First-principles data

DFT-HSE06 run on HfO2/SiO2/Si(001), O atom (bonded to 2 Si at 1.61 to 1.65 Å with an angle of 148°; 2.2 Å from the defect's centre; 1.1 Å into the amorphous SiO2 from the Si/SiO2 interface at the channel's upper face) at an O vacancy (charge 0; 0.1 Å into the amorphous SiO2 from the Si/SiO2 interface at the channel's upper face) in a stack (remark: one small model of the interface) finished: intrinsic-atomic-orbital (IAO) charge of O (ground state) = -0.90 e